Simulation summary

We ran r²SCAN+U on Cr1 Mn3 O8 (P1) (element: Li) and found that its average Li intercalation voltage is 3.69 V and its interstitial lithium storage capacity is 76 mAh/g.
We ran r²SCANh on NdVO4 (I41/amd) (element: Li) and found that its average Li intercalation voltage is 1.52 V and its interstitial lithium storage capacity is 101 mAh/g.